DFT results

crystal & symmetry & case & method & remark & result \\
\hline
tetragonal Yb-Au-Pb compound Yb2Au2Pb & P4/mbm & As substituting for Pb, 1 in every 6 substituted & DFT-r2SCAN & doubtful: the average over energy may be far from the value at the Fermi level itself, and can even change the other way & density of states within about 0.4 eV of the Fermi energy 4.806 states/eV per atom \\
TiAgAl2 & I-4m2 & neutral N interstitial, 36-atom cell & DFT-PBEsol & - & density of states within about 0.4 eV of the Fermi energy 0.740 states/eV per atom \\
tetragonal Nb8N (niobium nitride) & P42/mnm & W substituting for Nb (14-fold site), 1 in every 32 substituted & DFT-PBEsol & - & density of states within about 0.4 eV of the Fermi energy 0.835 states/eV per atom \\
trigonal Ti6Bi2N (titanium bismuth nitride) & P-3m1 & - & HSE12 & - & density of states within about 0.4 eV of the Fermi energy 0.554 states/eV per atom \\
HfAu2 & I4/mmm & neutral Au-on-Hf antisite, 27-atom cell & DFT-PBEsol & - & density of states within about 0.4 eV of the Fermi energy 0.326 states/eV per atom \\
triclinic HfTi2VSi8 (hafnium titanium vanadium silicide) & P1 & neutral vanadium-on-Si antisite defect (next to 2 Hf, 2 Si and 4 Ti), supercell size: 36 atoms & DFT-PBEsol & - & density of states within about 0.4 eV of the Fermi energy 0.438 states/eV per atom \\
tetragonal Mn-Ir compound MnIr8 & I4/mmm & neutral Ir monovacancy (next to 11 Ir and 1 Mn), supercell size: 27 atoms & DFT-PBEsol & - & density of states within about 0.4 eV of the Fermi energy 0.991 states/eV per atom; spin polarisation near the Fermi level 4.18 %; maximum site-projected spin moment 2.560 Bohr magnetons \\
Fe6BGe2 & P-62m & Pb substituting for Ge, 1 in 6 & DFT-HSE06 & - & density of states within about 0.4 eV of the Fermi energy 0.361 states/eV per atom; spin polarisation near the Fermi level -26.76 %; total spin moment per cell 46.66 Bohr magnetons; maximum site-projected spin moment 2.962 Bohr magnetons \\
cubic Cr-Pt-Cu compound CrPt6Cu & Fm-3m & - & BEEF-vdW & - & density of states within about 0.4 eV of the Fermi energy 1.163 states/eV per atom; spin polarisation near the Fermi level 16.45 %; maximum site-projected spin moment 2.896 Bohr magnetons \\
trigonal Ca-Y-Al compound Ca3YAl8 & P3m1 & neutral B at an interstitial site, supercell size: 36 atoms & optB88-vdW & - & density of states within about 0.4 eV of the Fermi energy 0.479 states/eV per atom \\
Fe2GeSi & P4/mmm & - & DFT-HSE06 & - & density of states within about 0.4 eV of the Fermi energy 0.100 states/eV per atom \\
monoclinic Au-Ag-Sn compound Au3Ag4Sn2 & C2/m & neutral Au monovacancy (next to 6 Ag, 3 Au and 3 Sn), supercell size: 36 atoms & r2SCAN+rVV10 & - & density of states within about 0.4 eV of the Fermi energy 0.302 states/eV per atom \\
monoclinic Ba-Mg-In compound BaMg4In8 & C2/m & - & DFT (LDA) & - & density of states within about 0.4 eV of the Fermi energy 0.403 states/eV per atom \\
rhombohedral Ag-Cu compound Ag2Cu7 & R-3 & - & DFT (LDA) & - & density of states within about 0.4 eV of the Fermi energy 0.289 states/eV per atom \\
cubic LaSc2O4 (lanthanum scandium oxide) & Fd-3m & - & DFT (LDA) & - & density of states within about 0.4 eV of the Fermi energy 0.411 states/eV per atom \\
hexagonal TaMo3Se8 (tantalum molybdenum selenide) & P-6m2 & Bi substituting for Se (site 3 of 4), dopant: Bi, 3.12% & rev-vdW-DF2 & - & density of states within about 0.4 eV of the Fermi energy 0.312 states/eV per atom \\
orthorhombic Co-Ga compound CoGa2 & Cmcm & - & MS-PBEl & - & density of states within about 0.4 eV of the Fermi energy 0.391 states/eV per atom \\
orthorhombic Ti2VMo5N4 (titanium vanadium molybdenum nitride) & Pmm2 & - & TPSS & - & density of states within about 0.4 eV of the Fermi energy 0.557 states/eV per atom \\
hexagonal SrCuGe (strontium copper germanide) & P-6m2 & Fe substituting for Cu, 1 in every 8 substituted & r2SCAN+rVV10 & doubtful & density of states within about 0.4 eV of the Fermi energy 0.485 states/eV per atom \\
tetragonal MgNi4P2 (magnesium nickel phosphide) & P42/mnm & Cd substituting for Mg, 1 in every 4 substituted & DFT-PBEsol & - & density of states within about 0.4 eV of the Fermi energy 0.527 states/eV per atom \\
tetragonal SrZnSb2 (strontium zinc antimonide) & P4/nmm & Y substituting for Sr, 1 in every 8 substituted & MS1 & doubtful & density of states within about 0.4 eV of the Fermi energy 0.174 states/eV per atom \\
monoclinic Pt-Pd-Ag compound PtPd2Ag6 & C2/m & Au substituting for Ag (next to 8 Ag, 1 Pd and 3 Pt), dopant: Au, 16.7% & DFT-r2SCAN & - & density of states within about 0.4 eV of the Fermi energy 0.296 states/eV per atom \\
copper & - & - & N12 & - & density of states within about 0.4 eV of the Fermi energy 0.275 states/eV per atom \\
monoclinic TiNb2C2 (titanium niobium carbide) & C2/c & - & GAM & - & density of states within about 0.4 eV of the Fermi energy 0.520 states/eV per atom \\
KFeF3 & Pm-3m & O substituting for F, 4.17% O & DFT-r2SCAN & - & density of states within about 0.4 eV of the Fermi energy 0.236 states/eV per atom; spin polarisation near the Fermi level -100 %; total spin moment per cell 33 Bohr magnetons; maximum site-projected spin moment 3.680 Bohr magnetons \\
orthorhombic MgIrO4 (magnesium iridium oxide) & Pnc2 & P substituting for O (next to 2 Ir and 1 Mg), 1 in every 16 substituted & DFT-HSE06 & doubtful: the cells may be in different spin or electronic states, so their differences needn't come from the stated change & density of states within about 0.4 eV of the Fermi energy 0.275 states/eV per atom \\
tetragonal Au7AgIn2Sb2 (gold silver indium antimonide) & I4/mmm & Pb substituting for Sb, 1 in every 4 substituted & DFT-PBEsol & - & density of states within about 0.4 eV of the Fermi energy 0.404 states/eV per atom \\
rhombohedral Rh3Ga2S2 (rhodium gallium sulfide) & R-3m & - & rev-vdW-DF2 & - & density of states within about 0.4 eV of the Fermi energy 0.439 states/eV per atom \\
hexagonal Y-Au-Al compound Y3Au2Al3 & P-62m & - & revTPSS & - & density of states within about 0.4 eV of the Fermi energy 0.615 states/eV per atom \\
tetragonal Be-Nb compound Be12Nb & I4/mmm & neutral Be-on-Nb antisite defect, supercell size: 52 atoms & DFT-r2SCAN & - & density of states within about 0.4 eV of the Fermi energy 0.165 states/eV per atom \\
Ta4WC2N3 & Cm & neutral N-on-C antisite (site 2 of 2), 30-atom cell & DFT-r2SCAN & - & density of states within about 0.4 eV of the Fermi energy 0.275 states/eV per atom \\
hexagonal Sc3O (scandium oxide) & P63/mcm & - & AM05 & - & density of states within about 0.4 eV of the Fermi energy 1.101 states/eV per atom \\